optB88-vdW//rev-vdW-DF2 predicts that AlCpI adsorbed on Al-terminated Al3Ta(110) (remark: the same calculation in rev-vdW-DF2 missed its lab check) has a formation energy w.r.t. Al(s) + CH₄(g) + HI(g) + H₂(g) of 3.21 eV.
HSE06 hybrid DFT predicts that amorphous InGaZnO₄ with one O atom replaced by N (Fermi level at the conduction band edge, reference states ½N₂ and ½O₂, oxygen site with original nearest neighbors Ga (1.82 Å) and In (2.10, 2.11 Å)) (remark: a learned potential made the glass; not checked against measurements, and a related check on crystals missed; a single hole may be bound too weakly; one site in one model) has a formation energy at charge 0 of 4.50 eV.
r2SCAN+rVV10//rev-vdW-DF2 predicts that chain-C6 adsorbed on Si-terminated IrSi(011) (axes b < a < c) (chain-C6: a chain of bare carbon atoms) (remark: the same calculation in rev-vdW-DF2 missed its lab check) has an E_f (vs. CH₄(g), H₂(g)) of 13.14 eV.
HSE06 (relaxed in HSE06) gives Cl interstitial in 4:1:1 (In:Ga:Zn) amorphous In-Ga-Zn oxide (at a site where it rests at charge -1 as a chloride ion, with Cl bonded to Zn at 2.47 Å, In at 2.49 Å, In at 2.75 Å, In at 2.96 Å, Fermi level at the conduction band minimum, against ½Cl2) (remark: a learned potential made the glass; not checked against measurements; one site in one model) a formation energy at charge -1 of 0.00 eV.
optB88-vdW//rev-vdW-DF2 gives adsorbed SiBr₂Cl on Si-terminated C54-TiSi₂(111) (remark: the same calculation in rev-vdW-DF2 missed its lab check) a formation energy w.r.t. HCl(g) + SiH₄(g) + HBr(g) + H₂(g) of -3.42 eV.
RPBE//rev-vdW-DF2 predicts that CHCHCHC_ads on cobalt (0001) (remark: the same calculation in rev-vdW-DF2 missed its lab check) has an E_f (vs. CH₄(g), H₂(g)) of 5.85 eV.
DD-PBE0 gives O interstitial in amorphous In-Ga-O (In:Ga = 2:1) (at a site where it rests at charge 0 as a peroxide ion, with O bonded to In at 2.26 Å, In at 2.35 Å, and O bonded to Ga at 1.93 Å, In at 2.21 Å, In at 2.40 Å, Fermi level at the conduction band minimum, against ½O2) (remark: a learned potential made the glass; not checked against measurements, and a related check on crystals missed; a single hole may be bound too weakly; one site in one model) a formation energy at charge -1 of -0.17 eV.
DD-PBE0 gives an interstitial O2 molecule in amorphous In-Ga-Zn oxide (In:Ga:Zn = 1:4:1) (at a site beside a void where it rests at charge 0 as a triplet O2 molecule, with O bonded to no metal, and O bonded to In at 2.62 Å, Fermi level at the conduction band minimum, against O2 gas) (remark: a learned potential made the glass; not checked against measurements, and a related check on crystals missed; without dispersion; one site in one model) a formation energy at charge -1 of -0.09 eV and a formation energy at charge -2 of -1.38 eV.
r2SCAN meta-GGA predicts that the F dopant at the O site of amorphous In-Ga-O with cation ratio In:Ga = 3:1 (fourfold O site in the pristine host with Ga at 1.97 Å and In at 2.12, 2.19 and 2.32 Å, E_F = E_C, ½F₂ and ½O₂ as references) (remark: a learned potential made the glass; not checked against measurements; one site in one model) has a formation energy at charge +1 of -1.77 eV.
rev-vdW-DF2 gives CH₃CH₂CHC_ads on ruthenium (10-11) (remark: this method missed its lab check) an E_f (vs. CH₄(g), H₂(g)) of 2.10 eV.
RPBE//rev-vdW-DF2 gives CH2C(CH2)NH2 adsorbed on Mo/N-terminated β-Mo2N(001) (remark: the same calculation in rev-vdW-DF2 missed its lab check; the program warned about an electronic state) a ΔE_form with CH₄, NH₃ and H₂ gases as the energy reference of 3.01 eV.
rev-vdW-DF2 gives CH₂CHCHC_ads on iridium (111) (remark: this method missed its lab check) an E_f (vs. CH₄(g), H₂(g)) of 3.08 eV.